Calculated properties

formula  symmetry  theory  result
zincblende indium(III) arsenide  -  HSE06+D3  magnetization M 0.00 μB per atom
Mg8Cd15GeS24(11-1)  P1  r2SCAN meta-GGA  surface formation energy 0.44 J m-2